First-principles data

The band of the umbrella of CH3 bonded to C (2 modes per cell) at the reacting site after the step O-H* + O-Hf(NEtMe)3* → (O)2Hf(NEtMe)2* + HNEtMe (earlier: Hf(NEtMe)4 binds at O-H and loses NEtMe as HNEtMe) on amorphous SiO2 with 4.1 OH per nm² (1.5 nm² cell) was studied in rev-vdW-DF2 (remark: such values missed their lab check in r2SCAN+rVV10; one small patch, and a learned potential made the glass; the product may have lower forms), where its mean harmonic wavenumber weighted by IR intensity equals 1354 cm-1.